First-principles data

1. Y6CoBi2 (space group P-62m, No. 189): r²SCAN a-axis length 8.370 Å, c lattice constant 4.131 Å, D_calc 6.694 g/cm^3, mean distance to the closest neighbouring atom 3.091 Å, average distance from Bi to its 9 nearest neighbors 3.298 Å
2. ordered CdS0.6Se0.4 (space group Imm2, No. 44): HSE06 a-axis length 4.233 Å, cell parameter along the b axis 21.20 Å, c lattice constant 5.980 Å
3. zinc aluminate spinel, Ru at the Zn position, substituted fraction x = 1/4: HSE06 a-axis length 8.153 Å, avg. dopant–NN distance (4 neighbors) 2.066 Å, relative change in mean atomic volume 2.725 %
4. Ba3Zr2PbO9 (space group P-3m1, No. 164): HSE06 a-axis length 5.960 Å, c lattice constant 7.302 Å, D_calc 6.990 g/cm^3, mean distance to the closest neighbouring atom 2.267 Å, average distance from Ba to its 12 nearest neighbors 2.981 Å
5. Ta5Rh (space group P4/mmm, No. 123), Sn at the Ta position (site 2 of 3), substituted fraction x = 1/20: r²SCAN a-axis length 3.265 Å, c lattice constant 9.759 Å, avg. dopant–NN distance (14 neighbors) 3.011 Å, relative change in mean atomic volume 0.530 %
6. Sr2Zn4Ga3Ge (space group C222, No. 21): r²SCAN a-axis length 6.140 Å, cell parameter along the b axis 6.141 Å, c lattice constant 10.75 Å
7. stannite-type Cu2CdGeTe4, Sn at the Cd position, substituted fraction x = 1/5: HSE06 a-axis length 6.256 Å, c lattice constant 11.97 Å, avg. dopant–NN distance (4 neighbors) 3.048 Å, relative change in mean atomic volume 1.326 %
8. CoNi2Zn (space group I4/mmm, No. 139), Pt at the Co position, substituted fraction x = 1/8: r²SCAN a-axis length 3.610 Å, c lattice constant 6.967 Å, avg. dopant–NN distance (12 neighbors) 2.562 Å, relative change in mean atomic volume 1.230 %
9. WC-type zirconium monotelluride, Mn at the Zr position, substituted fraction x = 1/18: r²SCAN a-axis length 3.810 Å, c lattice constant 3.864 Å, avg. dopant–NN distance (6 neighbors) 2.918 Å, relative change in mean atomic volume 0.127 %
10. RuPt4Pd3 (space group I4/mmm, No. 139): r²SCAN a-axis length 3.885 Å, c lattice constant 15.77 Å, D_calc 16.74 g/cm^3, mean distance to the closest neighbouring atom 2.737 Å, minimum nearest-neighbour distance 2.733 Å
11. Sr2YCu3O6 (space group P4/mmm, No. 123): r²SCAN a-axis length 3.780 Å, c lattice constant 11.51 Å, D_calc 5.561 g/cm^3, mean distance to the closest neighbouring atom 2.050 Å, minimum nearest-neighbour distance 1.795 Å
12. Ge5S2Se2Te (space group R3m, No. 160): HSE06 a-axis length 3.916 Å, c lattice constant 52.28 Å, D_calc 5.114 g/cm^3, mean distance to the closest neighbouring atom 2.625 Å, minimum nearest-neighbour distance 2.547 Å
13. MgCdZn2O4 (space group I-4m2, No. 119), Ga at the Cd position, substituted fraction x = 1/5: r²SCAN a-axis length 4.386 Å, c lattice constant 8.706 Å, avg. dopant–NN distance (6 neighbors) 2.023 Å, relative change in mean atomic volume -1.282 %
14. Ta3B2 (space group P4/mbm): r²SCAN a-axis length 6.183 Å, c lattice constant 3.286 Å; vs experimental value: a = 6.184 Å (U3Si2 type)
15. AlB2-type TaB2 (space group P6/mmm), Al substituting for Ta, 12.5% Al: r²SCAN a-axis length 3.066 Å, c lattice constant 3.330 Å, avg. dopant–NN distance (12 neighbors) 2.405 Å, relative change in mean atomic volume -0.858 %
16. CoPt2Cu, (110) film, ~8 Å thick: PBEsol a-axis length 3.820 Å, cell parameter along the b axis 7.187 Å, mean distance to the closest neighbouring atom 2.546 Å, height difference Δz between the highest and lowest atoms 5.708 Å